Calculated properties

TASK gives PtZrSe$_{2}$Te$_{2}$ (P3m1) a near-Fermi-level density of states (DOS, window half-width ≈ 0.2 eV) of 0.108 states/eV per atom. r²SCAN gives tungsten chromium nitride (WCrN) (P4/nmm) a near-Fermi-level density of states (DOS, window half-width ≈ 0.2 eV) of 0.416 states/eV per atom. HSE06 predicts that CaF2-type Al$_{2}$Pt (-3.6% strain along [001], no Poisson relaxation) has a near-Fermi-level density of states (DOS, window half-width ≈ 0.2 eV) of 0.330 states/eV per atom, a mean magnitude of the group velocity on the Fermi surface of 11.70 10⁵ m/s, a strain energy of 15.83 meV/atom and a uniaxial stress (+ tensile, − compressive) of -8.297 GPa. r²SCAN predicts that the Mg-Hf-Au compound MgHf$_{2}$Au$_{3}$ (P4/mmm) (at 10 gigapascals) has a near-Fermi-level density of states (DOS, window half-width ≈ 0.2 eV) of 0.671 states/eV per atom. rev-vdW-DF2 gives LaPdBi2 (P4/nmm) a near-Fermi-level density of states (DOS, window half-width ≈ 0.2 eV) of 0.660 states/eV per atom. optB88-vdW gives calcium lanthanum nickel silicide (CaLaNi$_{2}$Si$_{4}$) (Amm2) (at 6 gigapascals) a near-Fermi-level density of states (DOS, window half-width ≈ 0.2 eV) of 0.413 states/eV per atom. HSEsol+SOC predicts that HfGeS (P4/nmm) has a near-Fermi-level density of states (DOS, window half-width ≈ 0.2 eV) of 0.080 states/eV per atom. WC predicts that trigonal BaSi$_{2}$ (P$\bar{3}$m1) has a near-Fermi-level density of states (DOS, window half-width ≈ 0.2 eV) of 0.363 states/eV per atom and a mean magnitude of the group velocity on the Fermi surface of 5.908 10⁵ m/s. HSE06 gives La2CoNiS6 (R-3) a near-Fermi-level density of states (DOS, window half-width ≈ 0.2 eV) of 0.372 states/eV per atom. r²SCAN gives scandium carbide (Sc$_{2}$C) (R$\bar{3}$m) (in the unit cell of Y$_{2}$C) a near-Fermi-level density of states (DOS, window half-width ≈ 0.2 eV) of 1.135 states/eV per atom and a mean magnitude of the group velocity on the Fermi surface of 1.940 10⁵ m/s. HSEsol predicts that Ca3GaN3 (P4/mmm) has a near-Fermi-level density of states (DOS, window half-width ≈ 0.2 eV) of 0.098 states/eV per atom, a shear modulus (VRH average) of 41.57 GPa, an isotropic Young's modulus in the Voigt–Reuss–Hill (VRH) scheme of 106.2 GPa, a C$_{11}$ of 154.5 GPa, a C$_{12}$ of 28.65 GPa and a C$_{13}$ of 48.77 GPa. r²SCAN gives titanium iron cobalt silicide (TiFeCoSi) (F$\bar{4}$3m) ((001) in-plane biaxial strain of +0.75%) a near-Fermi-level density of states (DOS, window half-width ≈ 0.2 eV) of 0.406 states/eV per atom, a mean magnitude of the group velocity on the Fermi surface of 2.750 10⁵ m/s, a spin polarization P close to the Fermi level of 99.52 %, a highest spin magnetic moment among all atomic sites of 0.766 μ_B, a strain energy of 1.263 meV/atom and a direction-averaged in-plane stress σ$_{ip}$ (positive for tension) of 2.220 GPa. r²SCAN predicts that MgZrAg (P63/mmc) has a near-Fermi-level density of states (DOS, window half-width ≈ 0.2 eV) of 0.513 states/eV per atom, an isotropically averaged Drude plasma energy of 3.971 eV, a basal-plane Drude plasma energy ħω_p of 2.390 eV, a c-axis Drude plasma frequency of 5.990 eV, a ρ × λ (directional average) of 16.77 10⁻¹⁶ Ω m² and a resistivity–mean free path product in the basal plane of 31.92 10⁻¹⁶ Ω m². optB88-vdW gives Ag2Zn (I4/mmm) (+2.4% biaxial strain in the (100) plane, other dimensions held) a near-Fermi-level density of states (DOS, window half-width ≈ 0.2 eV) of 0.291 states/eV per atom, a mean magnitude of the group velocity on the Fermi surface of 11.58 10⁵ m/s, a strain energy of 10.49 meV/atom and a direction-averaged in-plane stress σ$_{ip}$ (positive for tension) of 3.681 GPa. MS0 gives the Li-Pt-Ga compound LiPtGa (P6$_{3}$/mmc) (in the unit cell of ZrPtGa) a near-Fermi-level density of states (DOS, window half-width ≈ 0.2 eV) of 0.335 states/eV per atom. PBEsol predicts that the La-Au compound La$_{2}$Au (R$\bar{3}$m) has a near-Fermi-level density of states (DOS, window half-width ≈ 0.2 eV) of 1.452 states/eV per atom, a mean magnitude of the group velocity on the Fermi surface of 2.929 10⁵ m/s, a C$_{11}$ of 32.08 GPa, a C$_{12}$ of 25.51 GPa, a C$_{13}$ of 28.43 GPa and a C$_{33}$ of 45.10 GPa. r²SCAN gives the La-Pt-Cu compound LaPt$_{2}$Cu$_{2}$ (P4/mmm) a near-Fermi-level density of states (DOS, window half-width ≈ 0.2 eV) of 0.376 states/eV per atom, an isotropically averaged Drude plasma energy of 4.359 eV, a basal-plane Drude plasma energy ħω_p of 4.654 eV, a c-axis Drude plasma frequency of 3.700 eV, a ρ × λ (directional average) of 17.01 10⁻¹⁶ Ω m² and a resistivity–mean free path product in the basal plane of 14.99 10⁻¹⁶ Ω m². r2SCAN+SOC gives MoSiC2 (P3m1) a near-Fermi-level density of states (DOS, window half-width ≈ 0.2 eV) of 0.414 states/eV per atom. HSEsol+SOC gives VNb$_{3}$C$_{2}$Si$_{2}$ (Pm) a near-Fermi-level density of states (DOS, window half-width ≈ 0.2 eV) of 0.369 states/eV per atom. PBEsol predicts that tungsten aluminum germanide (W$_{4}$AlGe) (I422) (in the unit cell of Ta$_{4}$AlGe) has a near-Fermi-level density of states (DOS, window half-width ≈ 0.2 eV) of 0.739 states/eV per atom. LDA gives Ga$_{2}$In$_{2}$N$_{3}$Sb (R3m) (at 4 gigapascals) a near-Fermi-level density of states (DOS, window half-width ≈ 0.2 eV) of 0.159 states/eV per atom. r²SCAN predicts that the V-Ta-Sn compound V$_{2}$TaSn (Cmcm) (biaxially strained by -2.25% in the (001) plane, cell otherwise fixed) has a near-Fermi-level density of states (DOS, window half-width ≈ 0.2 eV) of 0.773 states/eV per atom, a strain energy of 21.18 meV/atom and a direction-averaged in-plane stress σ$_{ip}$ (positive for tension) of -9.784 GPa. PBEsol predicts that copper bismuth chromium oxide (CuBi$_{2}$CrO$_{6}$) (C2/m) has a near-Fermi-level density of states (DOS, window half-width ≈ 0.2 eV) of 0.337 states/eV per atom, a spin polarization P close to the Fermi level of 89.64 % and a highest spin magnetic moment among all atomic sites of 1.595 μ_B. PBEsol predicts that L12 Ni$_{3}$Cr (+1% [001] uniaxial strain) has a near-Fermi-level density of states (DOS, window half-width ≈ 0.2 eV) of 1.118 states/eV per atom, a mean magnitude of the group velocity on the Fermi surface of 2.085 10⁵ m/s, a spin polarization P close to the Fermi level of 79.41 %, a highest spin magnetic moment among all atomic sites of 2.021 μ_B, a strain energy of 0.719 meV/atom and a uniaxial stress (+ tensile, − compressive) of 2.096 GPa.